When rutile (titanium dioxide) (+2% uniaxial strain along [100], other dimensions held) is calculated with HSE06, the calculated band gap is 3.38 eV. As measured, unstrained TiO2 (rutile, P42/mnm) has a band gap of 3.0 eV.

When rhombohedral AuInSeTe (space group R3m, rhombohedral) (+0.8% uniaxial strain along [0001]) is calculated with MACE-MPA-0 (machine-learned potential), the energy relative to the unstrained cell is 0.165 meV/atom and the uniaxial stress, positive in tension is 0.200 GPa.

We ran PET-OMAD-S+D3(BJ) (machine-learned potential) on hexagonal W3MoS8 (space group P-6m2, hexagonal) (+3% biaxial strain in the (0001) plane) and found that its volume is 17.3 Å³ per atom.

We ran PET-OMAD-S (machine-learned potential) on TaNbW2 (space group C2/m) (C2/m order with 67% unlike pairs) and found that its bulk modulus is 222 GPa.

We ran PBE on cubic Tl3VSe4 (space group I-43m, cubic) and found that its electron effective mass is 1.50 electron masses.

When Si (silicon) (at 1.5 GPa) is calculated with Tersoff (force field), the bulk modulus is 104 GPa. Measurements on Si (diamond, Fd-3m) at ambient pressure find a bulk modulus of 98.8 GPa.

We ran PBEsol on orthorhombic PbCdTe2 (space group Pmn21, orthorhombic) (remark: doubtful: it includes the strain energy of another functional's geometry) and found that its formation energy is -0.20 eV per atom.

When hexagonal Nb3Al3C5 (space group P63/mmc, hexagonal) is calculated with PBEsol, the elastic constant C33 is 351.6 GPa, the elastic constant C44 is 185.0 GPa, the Poisson's ratio (Hill average) is 0.230, the longitudinal speed of sound in a polycrystal is 8.742 km/s, the transverse speed of sound in a polycrystal is 5.179 km/s and the elastic Debye temperature is 766.7 K.